α-AlF3(01-12) (CN = 5 site), ligand transfer F* + HCl → Cl* + HF, which hands Cl to a top Al atom (originally bonded to 5 F), 1.92 nm^2 surface supercell by r2SCAN+rVV10 (remark: the ligand ends on another atom) => Cl-Al distance in the product between the atoms that were meant to bond 3.81 Å